Computed values

Formula	Symmetry	Case	Theory	Remark	Result
dried amorphous SiO2, with strained, exposed Si and 1.4 free OH per nm²	-	C atom (in C4H10N; bonded to 3 H and C; one of 2 alike) of reacted SiH2(NEt2)2 (split into C4H12NSi (on O) and C4H10N (on Si)), coverage 0.69 per nm²	HSE06 ΔSCF on r²SCAN+rVV10 geometries	not checked against measurements; one small patch, and a learned potential made the glass; the surface is metastable, as it has a lower form; other products may be lower	core-level C 1s binding-energy shift (relative to C bonded to 3 H and C in gaseous SiH2(NEt2)2) 0.04 eV
hydroxylated alpha-phase Al2O3 (0001) with 15.3 × 10¹⁴ bridging OH groups per cm²	-	Cl atom (in Cl3Ta; bonded to Ta; accepting an H bond from O; one of 2 alike) of the adsorbed product of the step O-H* + O-TaCl4* → (O)2TaCl3* + HCl (earlier: TaCl5 binds at O-H and loses Cl as HCl), coverage 0.73 per nm²	r²SCAN+rVV10	the product may have lower forms	bond length Cl-Ta 2.41 Å; hydrogen-bond length from H to its acceptor (accepted from O) 2.32 Å; height above the adsorbate-free surface's top heavy atom 2.7 Å
O interstitial near the HfO2/GaN(0001) interface	-	1.0 Å into the amorphous HfO2 from interface 1, the Ga face, (0001), of GaN against HfO2, bonded to 2 Ga + 1 N at charge +2, bonded to 1 Ga + 2 Hf at charge -2, Fermi level at the VBM of GaN, against O2 molecules	r2SCAN meta-GGA	one site in one model; its depth differs with its charge; not checked against measurements	formation energy (charge +1) 0.67 eV
SiHCl3 adsorbed on single-layer WS2 without a substrate	-	coverage 0.72 per nm², intact	r²SCAN+rVV10	-	net Bader charge on the adsorbate 0.00 e; vacuum level shift on adsorption -0.24 eV
wurtzite AlN with C and O substituting for 2.08% and 2.08% of the anions, respectively	-	stress-free, Al48CN46O cell, uniform polarization reversal through the layered hexagonal structure	DFT-LDA	not checked against measurements	switching barrier 181.3 meV per formula unit; energy of the reversed state relative to the start, with the dopants left in place 0.0 meV per formula unit; spontaneous polarization (half the charge switched along c) 130.7 μC/cm²
a shorted capacitor of wurtzite Al0.67Sc0.33N (0001) between Ti-ended TiN(111) electrodes	-	8 cation planes thick, ordered alloy with zigzag chains of the rarer cation, rock-salt TiN strained to fit the film, abrupt single-domain model, with W in place of the metal of the electrode's first plane at its top interface	PBEsol with a finer k-mesh on r²SCAN+rVV10 geometries	not checked against measurements; the electrode is strained by up to 5.6%; an electrode reconstructed	energy difference between the polarities (polarized up minus down) -0.97 J/m²
ZnSe (F-43m) with As on 6.25% of the Se sites (1.4×10²¹ cm⁻³)	-	periodic array of neutral dopants, at the undoped r2SCAN lattice, no spin-orbit coupling	r2SCAN meta-GGA	not checked against measurements	mean energy of the As p level in the valence band (above the valence band edge) -0.56 eV; bottom of the As p level in the valence band (above the valence band edge) -0.68 eV; top of the As p level in the valence band (above the valence band edge) -0.46 eV; filling of the As p level in the valence band 100 %; share on As of the As p level in the valence band 28 %
P substituted for Si at the coincidence interface of tetragonal MoSi2(110) and the Si-terminated 3C-SiC(111) surface	-	substituting on the most compressed Si site, one solute atom per 0.71 nm², matched at 4:9 surface cells, rotated by 0.1°, SiC strained by -2% and -2.3%	r2SCAN meta-GGA	not checked against measurements; an idealized interface, with no sites tried inside the SiC	segregation energy from a substitutional site in bulk MoSi2 (negative if bound) -0.46 eV
gaseous TeH(OtBu)	-	name: (tert-butoxo)hydridotellurium	ωB97M-V//ωB97X-D3(BJ)	the ion is at best metastable	change in the cation's energy on relaxing from the neutral's geometry -0.33 eV
CaMgSi2O6 (amorphous)	-	reaction Si-O + HF → Si-F + H-O of one molecule with one Si-O bond, at one 1.6 Å bond picked for a low transition state, with the attacked Si bonded to 4 O, and the leaving O to 1 Si and 2 Ca at angles of 94° and 134° to the bond	r²SCAN on r²SCAN+rVV10 geometries	barely checked against measurements; a learned potential made the glass; other bonds change too; probably about 0.2 eV too low, to judge by coupled cluster on molecules; the search is unsure in glasses with a metal; includes the molecule's move from another atom, where it may react more easily; the attacked bond doesn't fully break	activation barrier (from the molecule's lowest state beside the bond) 0.59 eV
monoclinic HfO2	-	selenium-for-oxygen substitution (Se_O), threefold O site, neutral, Se relaxed off the site, 1e20 defects/cm³, averaged over directions	HSE06 (partly with r²SCAN force constants) + T-matrix and Boltzmann transport	the same calculation in r2SCAN missed its lab check; the host's anharmonic force constants fit less well than usual	lattice thermal conductivity at 200 K 15.0 W/(m K); lattice thermal conductivity at 400 K 8.04 W/(m K); lattice thermal conductivity at 600 K 5.70 W/(m K)
amorphous Ga-Zn-O with Ga:Zn = 5:1	-	Ga atom (bonded to 4 O; 3.95 Å from the defect) at an O vacancy holding one H (charge +1; as H on metal; the missing O was bonded to 3 Ga; nearest metals Ga at 1.6 Å, Ga at 1.9 Å, Ga at 2.3 Å, Ga at 3.2 Å and Ga at 3.6 Å)	r2SCAN meta-GGA	not checked against measurements; a learned potential made the glass; includes a lasting rearrangement of the glass; without the cell's charged background, about 0.2 eV higher per unit of positive charge; with the core hole its sign may differ	initial-state Ga 1s binding-energy shift (relative to its element's mean in the defect-free film) -0.18 eV; initial-state Ga 1s binding-energy shift (relative to the same atom without the defect) -0.27 eV
Si (Fd-3m) doped with 0.781 at.% substitutional Pb (3.9×10²⁰ cm⁻³)	-	periodic array of neutral dopants, at the undoped r2SCAN lattice, no spin-orbit coupling	r2SCAN meta-GGA	not checked against measurements	number of free carriers per dopant in the host's bands 0.00
otherwise H-covered Si(110)	-	band of the bend of SiH bonded to Ge and two Si (mixed with the bend of SiH bonded to three Si; 2 modes per cell) beside the reacting site before the step SiH2Cl2(g) → SiH2Cl* + Cl* (at two bonded surface atoms (bare Si and bare Ge)), 1.3 nm² cell	GGA-PBEsol	not checked against measurements	infrared intensity (per cell, field normal to the surface) 0.2 km/mol
N2H4(a) → NH2NH(a) + H(a) on the Ru(0001) surface with a preadsorbed chlorine density of 5.9 atoms/nm²	-	1.02 nm² cell	rev-vdW-DF2	this method missed its lab check on clean surfaces' barriers	activation barrier from the adsorbed reactant 1.19 eV; reverse activation barrier from the separately adsorbed products 1.21 eV; energy of the transition state less that on the clean surface, both relative to the gas 0.23 eV
clean TiN(100) slab	-	C atom (bonded to 2 H and 2 C; one of 2 alike) of intact adsorbed BuNH2, coverage 0.86 per nm²	PBEsol ΔSCF on r²SCAN+rVV10 geometries	not checked against measurements; the hole is probably overscreened in this small cell	core-level C 1s binding-energy shift (relative to C bonded to 2 H and 2 C in gaseous BuNH2, a mean over 2 such atoms, after adding the adsorbate-free surface's work function) -1.26 eV
AlAs (aluminum arsenide)	#216	As-site O in the core of the 90° As-core Shockley partial, Burgers vector 1/6⟨112⟩, line along ⟨110⟩, glide plane (111), core structure: glide set, with the double-period reconstruction, one defect per 16.1 Å of line	r2SCAN meta-GGA	-	distance from O to its nearest atom (in the bulk, charge +1) 1.93 Å; Löwdin charge of O (in the bulk, charge +1) -0.80 e
gas-phase dissociative electron attachment e⁻ + Hf(EtCp) → Hf + EtCp⁻	-	-	CCSD(T)//ωB97X-D3(BJ)	not checked against measurements; spin-contaminated; an atom's spin-orbit lowering may be too small	thermochemical threshold energy at 0 K 2.62 eV
non-crystalline In–Ga–Zn oxide with [In]:[Ga]:[Zn] = 4:1:1	-	O atom (neighbours Zn at 1.95 Å (which has 4 O), Zn at 1.99 Å (5 O), Zn at 2.13 Å (4 O), In at 2.14 Å (3 O); 3.32 Å from the defect) at an O vacancy with one H 4.2 Å away (charge 0; as H on metal; the missing O was bonded to 1 In and 2 Ga; the metals nearest to the vacant site are In at 1.9 Å, Zn at 2.0 Å, In at 2.4 Å, In at 2.5 Å and Ga at 3.4 Å)	HSE06 on r²SCAN geometries	a learned potential made the glass; the structure isn't a minimum in HSE06; this form is never the stable one in HSE06	net s spin on the atom (in its PAW sphere) 0.004 electrons; net p spin on the atom (in its PAW sphere) 0.056 electrons
3C-SiC	#216	zinc-for-silicon substitution (Zn_Si), net spin 3 μB at charge +1 and 2 μB at charge 0	DD-r²SCAN	such values missed their lab check	vertical emission energy if radiative (electron capture at charge +1) 1.77 eV; vertical photoionization energy (electron release from charge 0) 2.43 eV; vertical emission energy if radiative (hole capture at charge 0) 0.18 eV; vertical photoionization energy (hole release from charge +1) 0.83 eV
hexagonal La2O3	-	silicon–strontium complex (Si_La–Sr_La), charge -2	r2SCAN meta-GGA	-	Bader charge of O (one atom 1.2 Å from the defect's centre) -1.56 e; Bader charge of O (one atom 2.5 Å from the defect's centre) -1.42 e; Bader charge of La (one atom 2.9 Å from the defect's centre) 2.06 e; Bader charge of O (one atom 3.0 Å from the defect's centre, the lower in value of 2 sorts there) -1.56 e; Bader charge of O (one atom 3.0 Å from the defect's centre, the higher in value of 2 sorts there) -1.46 e; Bader charge of La (one atom 3.1 Å from the defect's centre) 2.08 e
bare Re(0001) substrate	-	ordered monolayer of the thiol C10H5F17S (R-SH → RS* + ½ H2, R = 1H,1H,2H,2H-perfluorodecyl), 3.81 molecules per nm², 1 per cell	optB88-vdW on rev-vdW-DF2 geometries	this kind of calculation missed its lab check; such changes were mostly too negative; noisy by about 0.05 eV	change in work function on coating -0.35 eV
adsorbate-free Rh(111)	-	band of the rock of CH3 bonded to N (the 2nd highest in wavenumber of 3 such; one mode per cell) at the reacting site before the step NMe2* + H* → HNMe2 (earlier: HNMe2 dissociates at a bond to H), 1.0 nm² cell	rev-vdW-DF2	not checked against measurements	infrared intensity (per cell, field normal to the surface) 0.0 km/mol
ordered Hf0.5Zr0.5O2	#7	tungsten–vacancy complex (W_Hf–Vac_Zr), polar orthorhombic phase, Hf and Zr in alternate (001) planes, charge -3, spin 1/2, about C1 symmetry, nucleus: Hf with 7 O at 1.98 to 2.36 Å, 3.74 Å from the atom with the most spin	HSE06 hybrid DFT	hardly checked against measurements for such a metal; the isotropic part lacks core polarization	isotropic ¹⁷⁷Hf hyperfine coupling a 3.52 MHz; axial ¹⁷⁷Hf hyperfine coupling b (A∥ = a + 2b) 0.46 MHz
AlH3(N(CH3)3) adsorbed on Al/Co-terminated CoAl(110) precovered with 6.6 Cl per nm²	-	0.91 nm² cell	RPBE//rev-vdW-DF2	the same calculation in rev-vdW-DF2 missed its lab check on clean surfaces; the layer rearranges into a higher form than its reference, and a lower one may exist	adsorption energy (negative if bound) -1.54 eV
intermetallic Al3Sc	#221	L12 structure, under a constant hydrostatic pressure of 4 GPa, in tension along [111], other stresses relaxed, stress and strain counted from the hydrostatic state	r2SCAN meta-GGA	-	volume change (at 15% tensile strain) 11.7 %
a-InGaZnO4	-	Ga atom (with a share of the trapped electrons; neighbours O at 1.85, 1.87 and 1.91 Å; nearest metal In at 2.68 Å; 3.06 Å from the defect) at an O vacancy holding one H (charge -1; as H on metal; the missing O was bonded to 1 In, 2 Ga and 1 Zn; nearest metals Zn at 1.9 Å, Ga at 1.9 Å, In at 2.5 Å, Ga at 2.9 Å and Ga at 3.1 Å)	LAK on r²SCAN geometries	such values missed their lab check; a learned potential made the glass; it may ionize in a larger cell; metals trap two of the electrons, and in HSE06 such forms are almost never as stable as charge +1; includes a lasting rearrangement of the glass; the sign means little, as η is near 1	quadrupole coupling C_Q of ⁷¹Ga 17.0 MHz; field-gradient asymmetry η 0.95
AlN (aluminum nitride)	-	zirconium–vacancy complex (Zr_Al–Vac_N), charge 0, spin 1, about Cs symmetry, nucleus: Al with 3 N at 1.90 to 1.92 Å, 2.93 Å from the atom with the most spin, mean of 2 alike	r²SCAN on HSE06 geometries	-	quadrupole coupling eQVzz/h of ²⁷Al 3.54 MHz; net spin on the atom (in its Voronoi cell) 0.197 electrons
the reaction AlCl* → Al* + Cl* on Al-terminated D023-ZrAl3(110)	-	-	harmonic transition-state theory on rev-vdW-DF2	this method missed its lab check on barriers	log10 of the forward rate constant in s⁻¹ (200 °C) 9.5; log10 of the forward rate constant in s⁻¹ (300 °C) 10.0; log10 of the forward rate constant in s⁻¹ (400 °C) 10.3; log10 of the backward rate constant in s⁻¹ (300 °C, per site at unit coverages) 7.3; log10 of the reaction probability per collision from the gas (300 °C) 0.0
Σ5 (110)/(7-10)[001] asymmetric tilt grain boundary in bcc Fe	-	-	RPBE	not checked against measurements	work of separation 2.83 J/m²
reaction Ru(tmm)(CO)3* → Ru(tmm)(CO)2* + CO* on Al-terminated RuAl(100) precovered with 5.0 C2H5 per nm²	-	1.61 nm² cell, tmm: trimethylenemethane	rev-vdW-DF2	this method missed its lab check on clean surfaces' barriers; DFT didn't follow the whole path; it binds differently on the clean surface	energy of the transition state less that on the clean surface, both relative to the gas 2.89 eV
reactant complex of the gas-phase reaction Ru(cyclo[CHCHCHCHN])(EtCp) + SiH(OSiH3)3 → RuH(cyclo[CHCHCHCHN]) + Si(OSiH3)3(cyclo[C(CH2CH3)CHCHCHCH])	-	singlet; second reactant: a molecular model of a hydride; surface modeled: silica	r²SCAN-D4//ωB97X-D3(BJ)	not checked against measurements	enthalpy at 298 K relative to the separated reactants -32.1 kJ/mol